First-principles data

Q: What does LDA give for In3SbSe2 in Immm, No. 71 (P = 0.5 GPa) (remark: without LO-TO splitting)?
A: The top zone-centre optical mode is 169 cm⁻¹.